Simulation summary

ωB97X-D3(BJ) run on intermediate minimum on the potential energy surface for the gas-phase ligand exchange TiBr4 + Ga(CH3)3 → Ti(CH3)Br3 + Ga(CH3)2Br, singlet, with both the old and the new bonds finished: r(Ti–Br) of the scissile bond = 2.55 Å, Mayer bond order of the reaction's scissile Ti–Br bond = 0.78, r(Ga–C) of the scissile bond = 2.07 Å, Mayer bond order of the reaction's scissile Ga–C bond = 0.63, r_Ti–C (bond formed during the reaction) = 2.43 Å, Mayer bond order for the titanium–carbon bond established in the course of the reaction = 0.54